According to r2SCAN on HSE06 geometries, the B-S pair (B_Al–S_N) in AlN (spin-1/2 center with charge 0, near-Cs symmetry) (remark: this charge is never the stable one) has a net spin on all the Al atoms of 0.27 electrons, a net spin on all the B atoms of 0.48 electrons, a net spin on all the N atoms of 0.24 electrons and a net spin on all the S atoms of 0.01 electrons.
At the DFT-HSE06 level, the F-La pair (F_O–La_Al) in corundum (Al2O3) (0 charge state, S = 1/2, symmetry close to C1) (remark: this charge is never the stable one) shows a net spin on all the Al atoms of 0.42 electrons, a net spin on all the F atoms of 0.13 electrons, a net spin on all the La atoms of 0.19 electrons and a net spin on all the O atoms of 0.27 electrons.